Calculated properties

Ge(100)-(2×1):H with one H per dimer atom, reaction Ge-H* + SiMe3(NMe2) → Ge-NMe2* + SiHMe3 (SiMe3(NMe2) = (dimethylamino)trimethylsilane), in-plane cell area 1.28 nm² by r2SCAN+rVV10 => d_TS(Ge–N) of the bond formed in the reaction 2.01 angstrom, d_TS(Si–H) of the bond formed in the reaction 1.69 angstrom, Ge–H separation at the saddle point for the bond that breaks 1.94 angstrom, lower bound on the imaginary frequency of the transition state 109 cm-1
Si(100)-(2×1), with one F on each dimer atom, Al atom (in C2H6Al; bonded to 2 C, and to 2 F of the surface) of reacted AlMe3 (split into C2H6AlF (with F from the slab, on F) and CH3 (on Si)), coverage 0.85 per nm² by r2SCAN+rVV10 (remark: other products may be lower) => length of the Al–C bond 1.94 angstrom, shortest Al–F bond length to the surface 1.72 angstrom, length of the longest bond from aluminum to surface fluorine 2.02 angstrom, vertical offset Δz from the highest non-H atom of the pre-adsorption surface 0.6 angstrom
polar orthorhombic (Pca21) ZrO2 with Al on 6.25% of the cation sites, Ce on 3.12% of the cation sites and compensating vacancies on 1.56% of the O sites, stress-free, one quasi-random Zr29Al2CeO63 cell, uniform polarization reversal with the polar and spacer layers swapping roles by r2SCAN+rVV10 => mean displacement of the anion sublattice relative to the cation sublattice 0.487 angstrom, average dynamical charge per anion along the switching path -1.97 e
methylated amorphous SiO2 (a model of SiOCH), with 2.8 Si-CH3 and 1.4 OH per nm², carrying the product of O-H* + Ru(PhEt)(Et-chd) → O-Ru(PhEt)(Et-chd·H)*, reaction Ru(PhEt)(Et-chd·H)* + H2 → RuH(PhEt)(Et-chd·H)* + H* (with that H on an atom that held the fragment), 1.45 nm² cell, gas at 10 Pa by transition-state theory on r2SCAN+rVV10 (remark: not checked against measurements; a by-product's leaving isn't counted; a lower path may exist; a product has no bond to the surface, and might desorb; one patch of a glass that a learned potential made; other bonds change too; the product can fall back, so it assumes a further step that takes 1 s; the slab may have a lower form) => log10 of the site-normalized net reaction rate in s⁻¹ at 150 °C, with competing channels neglected -11.1, log10 of the site-normalized net reaction rate in s⁻¹ at 250 °C, with competing channels neglected -8.4, log10 of the site-normalized net reaction rate in s⁻¹ at 350 °C, with competing channels neglected -6.8, log10 of the site-normalized net reaction rate in s⁻¹ at 450 °C, with competing channels neglected -7.0
gas-phase reaction CH3CH(CH3)NCH2 → CH3CHCH3 + CH2N by a collision-limit estimate on r2SCAN-D4//PBE0-D3(BJ) with Lindemann falloff (remark: not checked against measurements) => upper-limit log10 k (k in s⁻¹) at 300 °C with 100 Pa of N2 as bath gas -4.8
the reaction Ni(tmeda)Cl2(g) + 5/2 SiH3CH3(g) → NiSi2(s) + tmeda(g) + 1/2 SiCl4(g) + 5/2 H2(g) + 5/2 CH4(g), tmeda: tetramethylethylenediamine by ωB97M-V with measured sublimation enthalpies and rev-vdW-DF2's formation energy of the solid (remark: this method missed its lab check) => enthalpy of reaction at 298 K -2.24 eV
polar orthorhombic (space group No. 29, Pca2_1) ZrO2 containing Mo on 12.5% of cation sites and compensating cation-site vacancies on 6.25% of cation sites, unstressed, one Zr26Mo4O64 SQS, uniform polarization inversion, polar → tetragonal → reversed polar by DFT (PBEsol) (remark: not checked against measurements; the tetragonal structure is distorted) => ferroelectric switching energy barrier 88.4 meV per formula unit, energy difference between the reversed and initial states at fixed dopant positions 48.7 meV per formula unit, spontaneous polarisation along c, taken as half the switched charge 41.4 μC/cm2
the reaction MoBr4* + Si* → MoBr3* + SiBr* on Mo/Si-terminated tetragonal MoSi2(110) by rev-vdW-DF2 (remark: this method puts whole depositions too far uphill) => ΔE_rxn (species adsorbed separately) 0.80 eV
SiCl2F adsorbate on Mo3Si(110), Si-terminated by r2SCAN+rVV10//rev-vdW-DF2 (remark: the same calculation in rev-vdW-DF2 missed its lab check) => formation energy with HF(g), SiH4(g), HCl(g) and H2(g) as reference species -4.18 eV
CH3C adsorbed on the N/Ti-terminated TiN(100) surface by RPBE//rev-vdW-DF2 (remark: the same calculation in rev-vdW-DF2 missed its lab check) => E_form using CH4 gas and H2 gas as references 3.68 eV
hydroxyl-terminated monoclinic HfO2(-111) with 2.3 terminal and 2.3 bridged OH per nm², band of the bend of OH bonded to two Hf (the 2nd highest in wavenumber of 5 such; one mode per cell) at the reacting site before the step O-H* + O-HfCl3* → (O)2HfCl2* + HCl (earlier: HfCl4 binds at O-H and loses Cl as HCl), 1.3 nm² per periodic cell by rev-vdW-DF2 (remark: not checked against measurements) => per-cell infrared absorption intensity for light polarized normal to the surface 14 km/mol
fluorine-passivated α-Al2O3(0001) with 10.2 fluorine atoms per nm², reaction Al* + 3 F* + 3 HCOOH(g) → Al vacancy + Al(HCOO)3(g) + 3 HF(g) at a top Al atom (originally bonded to 3 F and 3 O), reconstructed surface, 1.37 nm² cell by ωB97M-V//r2SCAN+rVV10 (remark: r2SCAN+rVV10 missed its lab check on which materials etch; the starting site has a lower form; the surface has many rebuilt forms, and lower ones may exist) => overall reaction energy, normalised to the number of atoms removed 4.39 eV
amorphous 2:1:2 indium-gallium-zinc oxide, H atom (neighbours Zn at 1.70 Å (which has 3 O), In at 1.81 Å (5 O), In at 2.44 Å (5 O); nearest O at 2.39 and 2.44 Å) at interstitial H (charge -1; as H on metal; nearest metals Zn at 1.7 Å, In at 1.8 Å, In at 2.4 Å, In at 3.1 Å and Zn at 3.6 Å) by LAK on r2SCAN geometries (remark: such values missed their lab check, which had only other elements; a learned potential made the glass; usually not the lowest form at this charge) => C_Q (e²qQ/h) of ²H 0.063 MHz, quadrupole asymmetry parameter η 0.50
OsAl [Pm-3m, No. 221], bound C–vacancy pair, with the vacancy on the Os site, by PBEsol on rescaled r2SCAN geometries (remark: not checked against measurements) => log10 of the vacancy concentration per host atom required to trap 50% of the C at 100 °C -2.9, log10 of the vacancy concentration per host atom required to trap 50% of the C at 400 °C -2.0, log10 of the vacancy concentration per host atom required to trap 50% of the C at 800 °C -1.6
step HI* + O* → OH* + I* on Ru(0001) with a preadsorbed O coverage of 11.8 nm⁻², slab cell with a surface area of 1.02 nm² by harmonic transition-state theory on r2SCAN+rVV10//rev-vdW-DF2 (remark: the same calculation in rev-vdW-DF2 missed its lab check on clean surfaces' barriers) => lg(k_f/s⁻¹) at 200 °C, site-normalised, unit coverages 8.7, lg(k_f/s⁻¹) at 300 °C, site-normalised, unit coverages 9.3, lg(k_f/s⁻¹) at 400 °C, site-normalised, unit coverages 9.8, lg(k_rev/s⁻¹) at 300 °C, site-normalised, unit coverages -0.8
chain-C6 adsorbed on Si-terminated CoSi2(111), chain-C6: a chain of bare carbon atoms by r2SCAN+rVV10//rev-vdW-DF2 (remark: the same calculation in rev-vdW-DF2 missed its lab check; the surface itself rearranges) => E_form using CH4 gas and H2 gas as references 12.68 eV